Computed values

| Crystal | Space group | Functional | Remark | Cr3CuN–Cr3CuC mixing energy (Pm-3m endmembers as reference) [meV per atom] |
|---|---|---|---|---|
| cubic Cr6Cu2CN | Fm-3m | DFT (r2SCAN) | doubtful: the cell and its end members may not have kept one structure | 1.752 |